DFT results

With DFT (r2SCAN), we obtain for silver at the copper position (AgCu) in Cu2PdSc8 (C2/m) (with 25% silver) a D(E) averaged from about 0.4 eV below to about 0.4 eV above EF of 0.877 states/eV per atom.

Calculations on V6PdPtSi3Ge (Pm) with MS-PBEl yield a D(E) averaged from about 0.4 eV below to about 0.4 eV above EF of 0.654 states/eV per atom.

Calculations on indium at the silicon position (InSi) (4-fold site) in GaAu4La2Si3 (C222) (1 of 9 replaced) with HSE12s yield a D(E) averaged from about 0.4 eV below to about 0.4 eV above EF of 0.280 states/eV per atom.

Calculations on GaAg2Ba4 (R-3m) with hybrid DFT (HSE06) yield a D(E) averaged from about 0.4 eV below to about 0.4 eV above EF of 0.656 states/eV per atom.

With DFT (PBEsol), we obtain for a neutral carbon vacancy (VC) (site 5 of 7) in Ta4Hf3C7 (P1) (42 atoms per supercell) (remark: doubtful: it relaxed to a cell whose proportions differ from the given one's by over 8%) a D(E) averaged from about 0.4 eV below to about 0.4 eV above EF of 0.268 states/eV per atom.

With DFT (PBEsol), we obtain for Zn substituting for Al in Ca3AuAl3Ge2 (P31m) (1 in 9) a D(E) averaged from about 0.4 eV below to about 0.4 eV above EF of 0.182 states/eV per atom.

With DFT (PBEsol), we obtain for a neutral vanadium vacancy (Vac_V) in Fe2VNb (P4/mmm) (32 atoms per supercell) (remark: doubtful: it relaxed to a cell whose proportions differ from the given one's by over 8%) a D(E) averaged from about 0.4 eV below to about 0.4 eV above EF of 1.110 states/eV per atom, a degree of spin polarisation around EF of -9.12 %, a total spin magnetic moment of the cell of 4.284 μB and a highest spin magnetic moment among all atomic sites of 0.355 μB.

Calculations on Ni2PdCo2 (R3m) with DFT (PBEsol) yield a D(E) averaged from about 0.4 eV below to about 0.4 eV above EF of 1.208 states/eV per atom, a degree of spin polarisation around EF of -66.98 %, a Hill-averaged shear modulus GH of 104.6 GPa, an E_Hill of 271.6 GPa, an elastic stiffness constant C11 of 399.5 GPa and an elastic stiffness constant C12 of 158.5 GPa.